Calculated properties

According to PBEsol, the (100) YZnNiGe2 surface (#119) (t_film = 6.0 Å) has an E_surf of 1.47 J/m2.
According to MACE-MPA-0 (machine-learned potential), the (111) Cu2P surface (#225) (t_film = 9.4 Å) has an E_surf of 0.57 J/m2.
At the LDA level, the (101) Na2PdH4 surface (#139) (t_film = 12.3 Å) (remark: doubtful: it includes the strain energy of another functional's geometry) shows an E_surf of 0.25 J/m2.
According to HSE12, the (001) Mn2CuAs2O8 surface (#2) (t_film = 12.3 Å) (remark: doubtful: it includes the strain energy of another functional's geometry) has an E_surf of 0.35 J/m2.
According to LDA (VWN), the (110) antifluorite Li2S surface (#225) (t_film = 16.1 Å) (remark: doubtful: it includes the strain energy of another functional's geometry) has an E_surf of 0.63 J/m2.
At the rev-vdW-DF2 level, the (110) Sc3Se2S2 surface (#12) (t_film = 3.5 Å) (remark: doubtful: it includes the strain energy of another functional's geometry) shows an E_surf of 0.92 J/m2.
At the vdW-DF3-opt1 level, the (100) AlAsO4 surface (#65) (t_film = 15.0 Å) shows an E_surf of 2.31 J/m2.
According to rev-vdW-DF2, the (10-10) surface of Ti5In (P-62m) (17.5 Å film) (remark: doubtful: it includes the strain energy of another functional's geometry) has an E_surf of 2.29 J/m2.
According to HSE06, the (001) Sc2SiSe surface (#63) (t_film = 7.4 Å) (remark: doubtful: it includes the strain energy of another functional's geometry) has an E_surf of 1.27 J/m2.
According to r2SCAN, the (010) BaLa5Sb6 surface (#12) (t_film = 13.9 Å) has an E_surf of 0.94 J/m2.
At the r2SCAN+SOC level, the (110) VWGeSi3 surface (#99) (t_film = 4.5 Å) (remark: doubtful: it includes the strain energy of another functional's geometry) shows an E_surf of 1.96 J/m2.
According to LDA, the (100) Cu8Al3 surface (#12) (t_film = 4.0 Å) (remark: doubtful: it includes the strain energy of another functional's geometry) has an E_surf of 2.02 J/m2.
At the r2SCAN level, the (010) Rh6NiAl5 surface (#65) (t_film = 6.3 Å) (remark: doubtful: it includes the strain energy of another functional's geometry) shows an E_surf of 2.18 J/m2.
According to r2SCAN, the (110) Ti2Ni surface (#63) (t_film = 8.5 Å) has an E_surf of 2.26 J/m2.
According to PBEsol, the (010) surface of Mg3SeTe2 (Cc) (6.7 Å film) has an E_surf of 0.44 J/m2.
At the PET-MAD-S 1.6+D3(BJ) (machine-learned potential) level, the (11-20) surface of ZnAlPS (R3m) (17.2 Å film) shows an E_surf of 0.94 J/m2.